First-principles data

At the r²SCAN level, a two-dimensional crystal of MoPBr (R3m) (2-layer) shows a near-Fermi-level density of states (DOS, window half-width ≈ 0.2 eV) of 0.508 states/eV per atom.